First-principles data

O vacancy with 2 added F atoms near the amorphous HfO<sub>2</sub>/amorphous InGaZnO<sub>4</sub> interface, 0.0 Å from interface 1 on the amorphous HfO<sub>2</sub> side by hybrid DFT (HSE06) (remark: one site in one model; includes a wider rearrangement of the stack; not checked against measurements) -> binding energy (positive if bound) relative to 2 free F atoms (charge +1 before and after) 7.98 eV, binding energy (positive if bound) relative to 2 free F atoms (charge 0 before and after) 9.22 eV
amorphous InGaZnO4, O atom (bonded to 3 Ga and 1 Zn at 1.91 to 2.06 Å), defect-free, quenched sample 2 by HSE06 on r2SCAN geometries (remark: such values missed their lab check; a learned potential made the glass) -> quadrupole coupling C_Q of ¹⁷O -2.96 MHz
amorphous HfO2 with 6.7 OH per nm², reaction O-H* + HfCp2Cl2 → O-Hf(C5H5)2Cl* + HCl (HfCp2Cl2 = dichlorobis(cyclopentadienyl)hafnium) at a full inhibitor layer of bis(dimethylamino)dimethylsilane (bound by SiMe2(NMe2)2 + H* → SiC4H12N* + C2H7N; 1.7 per nm²), 1.19 nm² cell, gas at 10 Pa by transition-state theory on HSE06-D3(BJ)//r2SCAN+rVV10 (remark: not checked against measurements; from a constrained structure, not a true saddle; one patch of a glass that a learned potential made; with estimated vibrations) -> log10 of the net rate per site in s⁻¹, ignoring competing reactions (150 °C) -10.5, log10 of the net rate per site in s⁻¹, ignoring competing reactions (250 °C) -8.2, log10 of the net rate per site in s⁻¹, ignoring competing reactions (350 °C) -6.7
reaction TiCl* + H* → Ti* + HCl* on Si/Ti-terminated C54-TiSi2(131) (axes a < b < c) by harmonic transition-state theory on rev-vdW-DF2 (remark: this method missed its lab check on barriers; freeing the products takes more than this barrier; no saddle, and the path may rise further; a reactant or product has no intact minimum) -> log10 of the forward rate constant in s⁻¹ (200 °C, per site at unit coverages) -8.7, log10 of the forward rate constant in s⁻¹ (300 °C, per site at unit coverages) -4.8, log10 of the forward rate constant in s⁻¹ (400 °C, per site at unit coverages) -2.0
hydroxylated monoclinic ZrO<sub>2</sub>(-111) with 4.5 bridging OH nm⁻², reaction [C4H9S]* + HfCl4 → Cl* + [C4H9S]HfCl3 at a full inhibitor layer of butanethiol (bound by BuSH + OH* → C4H9S* + H2O; 3.0 per nm²), less one molecule per cell,, simulation cell cross-section 1.33 nm² by r2SCAN+rVV10 (remark: not checked against measurements) -> reaction energy (from the separated reactants to the separated products) 0.55 eV
GeCl<sub>4</sub> on p(2×2)-O/Ir(111), 0.25 ML O in fcc hollows, coverage 0.98 per nm², reacted: split into GeCl (on Ir) and 3 × Cl (on Ir), 3 Ge-Cl bonds opened by r2SCAN+rVV10 (remark: not checked against measurements; other products may be lower) -> reactive adsorption energy from the gas (negative if exothermic) -2.56 eV
H interstitial close to the Si(001)/HfO<sub>2</sub> interface, 0.6 Å into the Si from interface 1, the upper (001) face of Si against HfO2, bonded to 1 O at charge +1, bonded to 1 Hf + 1 Si at charge -1 by hybrid DFT (HSE06) (remark: one site in one model; one charge is only metastable; its depth differs with its charge; this method missed its lab check; includes rebonding) -> mass-weighted displacement ΔQ between the charge states (+1/-1) 9.6 amu^½ Å
Hf(NMe2)4 adsorbed on bare RuO2(110), coverage 0.85 per nm², reacted: its Hf on 3 O and 1 Ru, 2 of its N on 1 Ru, rearranged, and in the adsorbate 1 N-N bond formed by vdW-DF2 (remark: the same calculation in r2SCAN+rVV10 missed its lab check; other products may be lower) -> reactive adsorption energy from the gas (negative if exothermic) -3.50 eV